Pd<sub>4</sub>Ag<sub>3</sub> intermetallic, film with its surfaces parallel to the (101) planes, about 8 Å thick ({771} on the underlying cubic axes) | GGA-PBEsol | density of states within about 0.2 eV of the Fermi energy: 0.941 states/eV per atom
(010)-oriented Sn<sub>2</sub>Si<sub>3</sub>C<sub>4</sub>Ge surface (Imm2, no. 44), 6.9 Å film | r²SCAN+SOC | density of states within about 0.2 eV of the Fermi energy: 0.169 states/eV per atom
Ru<sub>3</sub>PtAl<sub>4</sub> intermetallic (R-3m, no. 166), (11-20) slab, 10.5 Å film | r²SCAN | density of states within about 0.2 eV of the Fermi energy: 0.429 states/eV per atom
CaHgSn intermetallic (P6<sub>3</sub>mc, no. 186) | DFT-LDA | density of states within about 0.2 eV of the Fermi energy: 0.160 states/eV per atom